4H-SiC, O dopant on a C site, 4H phase, O displaced from the C h site on relaxation, charge-neutral defect, isotropic average by HSE06 (partly with r²SCAN force constants) + T-matrix and Boltzmann transport (remark: the same calculation in r2SCAN missed its lab check; from a small supercell, whose images affect the defect strongly) -> lattice thermal conductivity κ_L (300 K, 1e17 defects/cm³) 468 W m⁻¹ K⁻¹, lattice thermal conductivity κ_L (300 K, 1e18 defects/cm³) 441 W m⁻¹ K⁻¹, κ_ph (T = 300 K, n_def = 1 × 10¹⁹ cm⁻³) 336 W m⁻¹ K⁻¹, lattice heat conductivity for 1 × 10²⁰ defects per cubic centimetre at room temperature 161 W m⁻¹ K⁻¹